formula  case  theory  remark  contact hyperfine parameter for O-17 [MHz]  smallest-magnitude principal value of the ¹⁷O hyperfine tensor [MHz]  oxygen-17 principal hyperfine parameter A of intermediate magnitude [MHz]  largest-magnitude ¹⁷O A-tensor principal component [MHz]
low-density a-InGaZnO4 (ρ = 5.53 g/cm³)  O atom (neighbours In at 2.03 Å (which has 4 O), In at 2.07 Å (5 O), In at 2.18 Å (6 O); 3.32 Å from the defect) at an O vacancy (charge +1; the missing O was bonded to 2 In and 2 Zn; nearest metals In at 1.9 Å, In at 2.2 Å, Zn at 2.4 Å, Zn at 3.1 Å and Zn at 3.6 Å)  r2SCAN meta-GGA  not checked against measurements; a learned potential made the glass; this form is never the stable one in HSE06  -17.6  -8.2  -8.7  -35.9